Computed values

* eta-carbide-type Ti4Ni2O, S replacing O, 1 in 4: r2SCAN unit-cell parameter a 11.42 angstrom, average nearest-neighbor distance at the 6-coordinate dopant site 2.280 angstrom, relative variation of the volume per atom 3.748 %
* V2MoAu in P4/nmm: PBEsol C33 286.6 GPa, C44 65.44 GPa, Poisson's ratio (Hill) 0.351, polycrystalline longitudinal sound velocity 5.227 km/s, speed of sound (shear waves, polycrystal) 2.503 km/s, elastic Debye temperature θD 343.3 K